Calculated properties

Ce1 O4 Sn1 [P4/mmm] by r²SCAN+rVV10 → energy of mixing from CeO2 and SnO2 in the Fm-3m structure 126.1 meV/atom